Computed values

With SevenNet-l3i5 (machine-learned potential), we obtain for GaScO3 [C2/m] a formation energy per atom of -2.7 eV/atom. Calculations on Pb2STe [R-3m] with DFT-PBE yield a formation energy per atom of -0.5 eV/atom.